Computed values

Formula & Space group & Theory & Onset of direct absorption at 1 per μm [eV] & Calculated onset above band gap [eV] & Onset of direct absorption at 10 per μm [eV] & Direct absorption at 589 nm [per μm] & Efficiency of an ideal solar cell 0.5 μm thick by direct absorption [%] \\
\hline
monoclinic Ba2CeLi2O5 & C2/m, monoclinic & r2SCAN shifted to the HSE06 gap & 4.22 & 0.21 & 4.83 & 0.00 & 0.0 \\
triclinic C17H15NO3 & P-1, triclinic & r2SCAN+rVV10 shifted to the HSE06 gap & 3.29 & 0.15 & 3.31 & 0.00 & 2.2 \\
monoclinic Ga4MgMnSe8 & C2, monoclinic & r2SCAN+rVV10 shifted to the HSE06 gap & 2.93 & 0.10 & 3.32 & 0.00 & 5.6 \\
monoclinic Be2F8InK & C2/m, monoclinic & r2SCAN shifted to the HSE06 gap & 7.53 & 0.19 & 8.57 & 0.00 & 0.0 \\
monoclinic F5OV2 & C2, monoclinic & r2SCAN+U shifted to the HSE06 gap & 2.85 & 0.09 & 3.19 & 0.00 & 5.9 \\
C11H13NO3 & P-1 & r2SCAN+rVV10 shifted to the HSE06 gap & 3.98 & 0.01 & 4.09 & 0.00 & 0.0 \\
trigonal CrF6H8N2 & P-3m1, trigonal & r2SCAN+U+rVV10 shifted to the HSE06 gap & 4.94 & 1.78 & 5.04 & 0.00 & 1.0 \\
monoclinic CaCeO4Rb2 & P2/m, monoclinic & r2SCAN shifted to the HSE06 gap & 4.30 & 0.24 & 4.72 & 0.00 & 0.0 \\
orthorhombic MnO6PuRa2 & Fmmm, orthorhombic & r2SCAN+U shifted to the HSE06 gap & 2.92 & 0.10 & 4.62 & 0.00 & 4.7 \\
Co-åkermanite (Ca2CoO7Si2) & - & r2SCAN+U shifted to the HSE06 gap & 5.09 & 0.62 & 6.18 & 0.00 & 0.0 \\
triclinic C12H14O5S & P-1, triclinic & r2SCAN+rVV10 shifted to the HSE06 gap & 6.15 & 0.17 & 6.41 & 0.00 & 0.0 \\
orthorhombic Cs3F2O3P & Fmm2, orthorhombic & r2SCAN shifted to the HSE06 gap & 7.44 & 1.17 & 8.11 & 0.00 & 0.0 \\